Calculated properties

HSE06 on r2SCAN geometries run on InGaZnO4 quenched into the amorphous state at 270 K ps⁻¹, O atom (bonded to 1 In, 1 Ga and 1 Zn; 2.77 Å from the defect) at interstitial H (charge -1; as H on metal; nearest metals Zn at 1.6 Å, In at 1.8 Å, Ga at 2.5 Å, Zn at 3.0 Å and In at 3.2 Å) (remark: such values missed their lab check; a learned potential made the glass; usually not the lowest form at this charge) finished: nuclear quadrupole coupling constant C_Q of ¹⁷O = -5.15 MHz